GdNi3PdIn [R3m] was studied in DFT-PBEsol (remark: doubtful: the cell and its end members may not have kept one structure), where its energy relative to the composition-weighted average of GdNi4In and GdPd4In in their F-43m forms equals 5.962 meV/atom.